Calculated properties

We ran HSE06 on V_O near the interface of orthorhombic Hf0.5Zr0.5O2 with its (100) face on amorphous Al2O3 (3.9 Å deep in the a-Al2O3 layer measured from interface 2, bonded to 3 Al) (remark: one site in one model; shallow levels aren't counted; a nearby site is lower; a lower state of another sort isn't counted; includes a wider rearrangement of the stack; a lower structure may be missing) and found that its lowest-formation-energy charge state at the VBM of orthorhombic Hf0.5Zr0.5O2 is 2 e and its favoured charge state with the Fermi level at the conduction band edge of orthorhombic Hf0.5Zr0.5O2 is 0.00 e.